Calculated properties

indium gallium oxide (amorphous, 2 In per 1 Ga), Ga atom (bonded to 4 O; to 5 O without the defect; 3.80 Å from the defect) at interstitial H (charge -1; as a hydroxyl; nearest metals In at 2.4 Å, In at 2.5 Å, In at 2.5 Å, In at 2.6 Å and Ga at 3.0 Å); DFT (r2SCAN) (remark: not checked against measurements; a learned potential made the glass; metals trap two of the electrons, and in HSE06 such forms are almost never as stable as charge +1; includes a lasting rearrangement of the glass; without the cell's charged background, about 0.2 eV higher per unit of positive charge; with the core hole its sign may differ); Ga 1s binding energy shift in the initial-state approximation, relative to the Ga mean in the pristine film 0.27 eV; initial-state contribution to the Ga 1s binding energy shift, referenced to the same atom with no defect present 0.10 eV
In-Ga-Zn oxide (amorphous, 1:4:1 metal atomic ratio), Ga atom (bonded to 4 O; 3.86 Å from the defect) at an O vacancy holding one H (charge -1; as H on metal; the missing O was bonded to 2 Ga and 1 Zn; nearest metals Zn at 1.6 Å, Ga at 1.7 Å, Ga at 1.9 Å, Ga at 3.2 Å and Ga at 3.2 Å); DFT (r2SCAN) (remark: not checked against measurements; a learned potential made the glass; metals trap two of the electrons, and in HSE06 such forms are almost never as stable as charge +1; without the cell's charged background, about 0.2 eV higher per unit of positive charge; with the core hole its sign may differ); Ga 1s binding energy shift in the initial-state approximation, relative to the Ga mean in the pristine film 0.26 eV; initial-state contribution to the Ga 1s binding energy shift, referenced to the same atom with no defect present -0.09 eV
gallium zinc oxide (amorphous, 5 Ga per 1 Zn), Ga atom (bonded to 5 O; 3.52 Å from the defect) at an O vacancy with one H 2.9 Å away (charge -1; as H on metal; the missing O was bonded to 3 Ga; the metals nearest to the vacant site are Ga at 1.6 Å, Ga at 1.6 Å, Ga at 2.1 Å, Ga at 3.4 Å and Ga at 3.4 Å); DFT (r2SCAN) (remark: not checked against measurements; a learned potential made the glass; metals trap two of the electrons; without the cell's charged background, about 0.2 eV higher per unit of positive charge; with the core hole its sign may differ); Ga 1s binding energy shift in the initial-state approximation, relative to the Ga mean in the pristine film -0.42 eV; initial-state contribution to the Ga 1s binding energy shift, referenced to the same atom with no defect present -0.04 eV
amorphous In-Ga-Zn oxide (In:Ga:Zn = 1:2:1), Ga atom (bonded to 5 O; 3.65 Å from the defect) at an O vacancy holding one H (charge -1; as H on metal; the missing O was bonded to 1 In and 2 Ga; nearest metals Ga at 1.9 Å, In at 2.0 Å, Ga at 2.5 Å, Zn at 2.7 Å and In at 3.1 Å); DFT (r2SCAN) (remark: not checked against measurements; a learned potential made the glass; metals trap two of the electrons, and in HSE06 such forms are almost never as stable as charge +1; includes a lasting rearrangement of the glass; without the cell's charged background, about 0.2 eV higher per unit of positive charge; with the core hole its sign may differ); Ga 1s binding energy shift in the initial-state approximation, relative to the Ga mean in the pristine film -0.41 eV; initial-state contribution to the Ga 1s binding energy shift, referenced to the same atom with no defect present -0.09 eV
amorphous In-Ga oxide (In:Ga = 1:5), Ga atom (bonded to 5 O; 3.54 Å from the defect) at an O vacancy (charge +2; the missing O was bonded to 1 In and 2 Ga; nearest metals Ga at 2.1 Å, In at 2.3 Å, Ga at 3.1 Å, Ga at 3.5 Å and In at 3.6 Å); DFT (r2SCAN) (remark: not checked against measurements; a learned potential made the glass; without the cell's charged background, about 0.2 eV higher per unit of positive charge; with the core hole its sign may differ); Ga 1s binding energy shift in the initial-state approximation, relative to the Ga mean in the pristine film 0.06 eV; initial-state contribution to the Ga 1s binding energy shift, referenced to the same atom with no defect present 0.10 eV
gallium zinc oxide (amorphous, 2 Ga per 1 Zn), Ga atom (bonded to 4 O; 3.73 Å from the defect) at an O vacancy (charge 0; the missing O was bonded to 2 Ga and 1 Zn; nearest metals Ga at 1.4 Å, Ga at 1.6 Å, Zn at 2.4 Å, Ga at 3.1 Å and Ga at 3.3 Å); DFT (r2SCAN) (remark: not checked against measurements; a learned potential made the glass; with the core hole its sign may differ); Ga 1s binding energy shift in the initial-state approximation, relative to the Ga mean in the pristine film -0.04 eV; initial-state contribution to the Ga 1s binding energy shift, referenced to the same atom with no defect present -0.26 eV
gallium zinc oxide (amorphous, 1 Ga per 2 Zn), Ga atom (bonded to 4 O; 3.09 Å from the defect) at an O vacancy with one H 4.0 Å away (charge -1; as H on metal; the missing O was bonded to 1 Ga and 2 Zn; the metals nearest to the vacant site are Zn at 1.4 Å, Zn at 1.7 Å, Ga at 2.1 Å, Ga at 3.1 Å and Zn at 3.2 Å); DFT (r2SCAN) (remark: not checked against measurements; a learned potential made the glass; metals trap two of the electrons, and in HSE06 such forms are almost never as stable as charge +1; without the cell's charged background, about 0.2 eV higher per unit of positive charge; with the core hole its sign may differ); Ga 1s binding energy shift in the initial-state approximation, relative to the Ga mean in the pristine film -0.15 eV; initial-state contribution to the Ga 1s binding energy shift, referenced to the same atom with no defect present 0.05 eV
amorphous In-Ga oxide (In:Ga = 1:1), Ga atom (neighbours O at 1.87, 1.87, 1.95, 1.98 and 2.20 Å; nearest metal Ga at 2.89 Å; 2.14 Å from the defect) at an O vacancy (charge +2; the missing O was bonded to 2 In and 2 Ga; nearest metals Ga at 2.0 Å, Ga at 2.1 Å, In at 2.4 Å, In at 2.5 Å and Ga at 3.2 Å); DFT (r2SCAN) (remark: not checked against measurements; a learned potential made the glass; without the cell's charged background, about 0.2 eV higher per unit of positive charge; with the core hole its sign may differ); Ga 1s binding energy shift in the initial-state approximation, relative to the Ga mean in the pristine film 0.09 eV; initial-state contribution to the Ga 1s binding energy shift, referenced to the same atom with no defect present 0.55 eV
amorphous-phase Ga₂O₃, Ga atom (bonded to 4 O; 3.99 Å from the defect) at an O vacancy holding one H (charge +1; as H on metal; the missing O was bonded to 3 Ga; nearest metals Ga at 1.9 Å, Ga at 2.2 Å, Ga at 2.2 Å, Ga at 3.2 Å and Ga at 3.4 Å); DFT (r2SCAN) (remark: not checked against measurements; a learned potential made the glass; without the cell's charged background, about 0.2 eV higher per unit of positive charge; with the core hole its sign may differ); Ga 1s binding energy shift in the initial-state approximation, relative to the Ga mean in the pristine film -0.02 eV; initial-state contribution to the Ga 1s binding energy shift, referenced to the same atom with no defect present -0.15 eV
amorphous In-Ga oxide (In:Ga = 1:2), Ga atom (bonded to 4 O; 3.61 Å from the defect) at an O vacancy holding one H (charge -1; as H on metal; the missing O was bonded to 2 Ga; nearest metals Ga at 1.4 Å, Ga at 1.7 Å, Ga at 2.6 Å, In at 2.9 Å and In at 3.5 Å); DFT (r2SCAN) (remark: not checked against measurements; a learned potential made the glass; metals trap two of the electrons, and in HSE06 such forms are almost never as stable as charge +1; without the cell's charged background, about 0.2 eV higher per unit of positive charge; with the core hole its sign may differ); Ga 1s binding energy shift in the initial-state approximation, relative to the Ga mean in the pristine film -0.02 eV; initial-state contribution to the Ga 1s binding energy shift, referenced to the same atom with no defect present -0.16 eV
reduced-density amorphous InGaZnO₄ (ρ = 5.53 g cm⁻³), Ga atom (bonded to 4 O; 3.93 Å from the defect) at an O vacancy with one H 2.7 Å away (charge -1; as H on metal; the missing O was bonded to 2 In and 1 Zn; the metals nearest to the vacant site are Zn at 1.7 Å, In at 1.7 Å, In at 2.3 Å, Zn at 3.2 Å and In at 3.3 Å); DFT (r2SCAN) (remark: not checked against measurements; a learned potential made the glass; metals trap two of the electrons, and in HSE06 such forms are almost never as stable as charge +1; without the cell's charged background, about 0.2 eV higher per unit of positive charge; with the core hole its sign may differ); Ga 1s binding energy shift in the initial-state approximation, relative to the Ga mean in the pristine film 0.16 eV; initial-state contribution to the Ga 1s binding energy shift, referenced to the same atom with no defect present -0.18 eV
gallium zinc oxide (amorphous, 1 Ga per 1 Zn), Ga atom (bonded to 4 O; 3.27 Å from the defect) at interstitial H (charge -1; as a hydroxyl; nearest metals Zn at 2.5 Å, Zn at 2.6 Å, Zn at 3.0 Å, Ga at 3.0 Å and Zn at 3.2 Å); DFT (r2SCAN) (remark: not checked against measurements; a learned potential made the glass; metals trap two of the electrons; without the cell's charged background, about 0.2 eV higher per unit of positive charge; with the core hole its sign may differ); Ga 1s binding energy shift in the initial-state approximation, relative to the Ga mean in the pristine film 0.46 eV; initial-state contribution to the Ga 1s binding energy shift, referenced to the same atom with no defect present -0.06 eV